According to r²SCAN+rVV10, an As DB with one Al, one Ga and one In back bond near the Al2O3/As-terminated In0.5Ga0.5As(001) interface (1.1 Å into the In0.5Ga0.5As from interface 1, the upper As-terminated (001) face of In0.5Ga0.5As against Al2O3, total charge 0, reaction: As-H + H′2 → As-H′ + HH′) (remark: one path at one site in one model; an end point may not be fully relaxed; the path dips below its end; not checked against measurements) has an EFS relative to isolated neutral passivated site + H2(g) of 0.43 eV.
At the HISS level, an N dangling bond (backed by two Si) near the interface of Si3N4 on the polar faces of Al0.25Ga0.75N (2.4 Å into the amorphous Si3N4 from interface 2, the N face, (000-1), of Al0.25Ga0.75N against Si3N4, total charge 0, reaction: N-H + H′2 → N-H′ + HH′) (remark: one path at one site in one model; an end point may not be fully relaxed; the path dips below its end; not checked against measurements) shows an EFS relative to isolated neutral passivated site + H2(g) of 0.33 eV.